compound; symmetry; functional; formation energy [eV/atom]
Sr2YZrO6; P21/c, #14; r2SCAN meta-GGA; -3.3
CaCuO2; Cmcm; r²SCAN+U; -2.0
Sc2MgRh4Zn; R-3m, #166; r2SCAN meta-GGA; -0.8
CrGeON; P4/nmm, #129; r²SCAN+rVV10; -0.7
Y8SiAs3Te4; R-3m, #166; r²SCAN+rVV10; -1.7
Y4FeB14; P4/mnc, #128; r2SCAN meta-GGA; -0.6
YGa2Al2; I4/mmm; r2SCAN meta-GGA; -0.4
Hf3Mo3AsP2; P-62m, #189; r2SCAN meta-GGA; -0.9